First-principles data

compound & case & functional & remark & result \\
\hline
clean monoclinic HfO$_{2}$($\bar{1}$11) slab & surface O atom (bonded to 2 Hf, and to C of the adsorbate; level with the adsorbate-free surface's top heavy atom) beside intact adsorbed EtCOOH, adsorbate coverage of 0.76 per nm² & HSE06 ΔSCF on r2SCAN+rVV10 geometries & its lab check passed, but had no case like this; at best metastable, as a reacted form is lower; a bond of the surface opens & core-level O 1s binding energy (from the vacuum level of the adsorbate-free surface, calibrated to one measured line) 536.79 eV; core-level O 1s binding-energy shift (relative to the substrate's own line) 1.30 eV \\
amorphous SiO2 with 4.1 OH per nm² & O atom (in a molecule with no bond to the surface; bonded to H and Si; accepting an H bond from O, donating an H bond to O) of intact adsorbed SiMe3(OH), coverage 0.69 per nm² & HSE06 ΔSCF on r2SCAN+rVV10 geometries & its lab check passed, but had no case like this; one small patch, and a learned potential made the glass; the surface is metastable, as it has a lower form & core-level O 1s binding energy (from the vacuum level of the adsorbate-free surface, calibrated to one measured line) 537.75 eV; core-level O 1s binding-energy shift (relative to the substrate's own line) -0.42 eV \\
hydroxyl-covered (0001) face of alpha-Al$_{2}$O$_{3}$ bearing 15.3 bridged OH groups per square nanometre & surface O atom (bonded to 2 Al, and to In of the adsorbate; level with the adsorbate-free surface's top heavy atom; one of 2 alike) beside the adsorbed product of the step O-H* + O-InMe2* → (O)2InMe* + CH4 (earlier: InMe3 binds at O-H and loses Me as CH4), adsorbate coverage of 0.73 per nm² & r2SCAN ΔSCF on r2SCAN+rVV10 geometries & its lab check passed, but had no case like this; the product may have lower forms & core-level O 1s binding energy (from the vacuum level of the adsorbate-free surface, calibrated to one measured line) 533.59 eV; core-level O 1s binding-energy shift (relative to the substrate's own line) -0.65 eV; initial-state part of the O 1s shift (relative to the substrate's own line) -0.68 eV; final-state (screening) part of the O 1s shift (relative to the substrate's own line) 0.03 eV \\
hydroxylated w-ZnO(0001) with a bridging OH coverage of 5.6 nm⁻² & surface O atom (bonded to H and 2 Zn; accepting an H bond from O; 0.2 Å above the adsorbate-free surface's top heavy atom) beside the adsorbed product of the step O-H* + InMe2(dmp) → O-InMe(dmp)* + CH4 (dmp = 3-dimethylaminopropyl), adsorbate coverage of 0.92 per nm² & HSE06 ΔSCF on r2SCAN+rVV10 geometries & its lab check passed, but had no case like this; the slab has an unscreened polarization field; the slab's own field lowers the top's lines by roughly 0.2 eV against the substrate's; the product may have lower forms & core-level O 1s binding energy (from the vacuum level of the adsorbate-free surface, calibrated to one measured line) 534.39 eV; core-level O 1s binding-energy shift (relative to the substrate's own line) 1.28 eV \\
hydroxyl-covered anatase TiO$_{2}$(001) with a terminal OH density of 4.7 × 10¹⁴ cm⁻² & surface O atom (bonded to Ti, and to Ti of the adsorbate; 0.4 Å above the adsorbate-free surface's top heavy atom) beside the adsorbed product of the step O-H* + TiCl4 → O-TiCl3* + HCl, adsorbate coverage of 0.78 per nm² & HSE06 ΔSCF on r2SCAN+rVV10 geometries & its lab check passed, but had no case like this; the real surface's full reconstruction is left out; the product may have lower forms & core-level O 1s binding energy (from the vacuum level of the adsorbate-free surface, calibrated to one measured line) 535.72 eV; core-level O 1s binding-energy shift (relative to the substrate's own line) -0.03 eV \\